Calculated properties

[GGA-PBE] hexagonal TiB2: mean density of states in a window of roughly ±0.2 eV centred on EF = 0.131 states/eV per atom
[LDA] TiTaRu2 [P4/mmm]: mean density of states in a window of roughly ±0.2 eV centred on EF = 0.825 states/eV per atom, average Fermi velocity = 3.238 10⁵ m/s
[LDA] RuAlN2 [P-4m2]: mean density of states in a window of roughly ±0.2 eV centred on EF = 0.722 states/eV per atom, average Fermi velocity = 2.356 10⁵ m/s, spin polarisation in the vicinity of the Fermi level = -45.85 %, maximum spin magnetic moment on a single atom = 0.338 μ_B
[GGA-PBEsol] NbSiC2 [P63mc]: mean density of states in a window of roughly ±0.2 eV centred on EF = 0.430 states/eV per atom, shear modulus (VRH average) = 81.42 GPa, E_VRH = 215.1 GPa, c11 = 360.6 GPa, c12 = 117.3 GPa, c13 = 113.8 GPa
[GGA-PBE] InBP2 [P3m1]: mean density of states in a window of roughly ±0.2 eV centred on EF = 0.106 states/eV per atom
[LDA] CoCu2Al [P4/mmm] (remark: doubtful): mean density of states in a window of roughly ±0.2 eV centred on EF = 0.450 states/eV per atom
[r²SCAN] Mg2La [Fd-3m]: mean density of states in a window of roughly ±0.2 eV centred on EF = 0.777 states/eV per atom
[r²SCAN] Nb3W3Al2 [R32]: mean density of states in a window of roughly ±0.2 eV centred on EF = 0.902 states/eV per atom, shear modulus (VRH average) = 89.10 GPa, E_VRH = 234.2 GPa, c11 = 326.6 GPa, c12 = 137.9 GPa, c13 = 164.3 GPa
[optB88-vdW] AuIn2 [Fm-3m], at 2 GPa: mean density of states in a window of roughly ±0.2 eV centred on EF = 0.340 states/eV per atom, average Fermi velocity = 11.85 10⁵ m/s
[LDA] Heusler ScAu2Al, at the lattice parameters of ScAu2In: mean density of states in a window of roughly ±0.2 eV centred on EF = 0.463 states/eV per atom, average Fermi velocity = 7.019 10⁵ m/s
[GGA-PBEsol] LaAuSn [P63mc], at the lattice parameters of LaAuGe (remark: doubtful): mean density of states in a window of roughly ±0.2 eV centred on EF = 0.218 states/eV per atom
[r²SCAN] ordered Sn0.5Ge0.5 [P63mc]: mean density of states in a window of roughly ±0.2 eV centred on EF = 0.017 states/eV per atom
[GGA-PBE] TiVC2 [P4/mmm], at the lattice parameters of TiNbC2: mean density of states in a window of roughly ±0.2 eV centred on EF = 0.497 states/eV per atom, average Fermi velocity = 3.870 10⁵ m/s
[PW91+SOC] Mo [Im-3m], under 7.5 GPa pressure: mean density of states in a window of roughly ±0.2 eV centred on EF = 0.617 states/eV per atom, average Fermi velocity = 8.137 10⁵ m/s
[AM05] cubic ReO3 [Pm-3m], -3% biaxial strain in the (111) plane, other dimensions held (remark: doubtful): mean density of states in a window of roughly ±0.2 eV centred on EF = 0.197 states/eV per atom
[r²SCAN] cubic NbC, under uniaxial strain of +1.2% in the [110] direction: mean density of states in a window of roughly ±0.2 eV centred on EF = 0.358 states/eV per atom, average Fermi velocity = 8.314 10⁵ m/s, unscreened plasma energy averaged over polarisation directions = 7.625 eV, direction-averaged resistivity scaling figure of merit (ρ0λ) = 7.180 10⁻¹⁶ Ω m², energy relative to the unstrained structure = 2.476 meV/atom, uniaxial stress (+ tensile, − compressive) = 5.862 GPa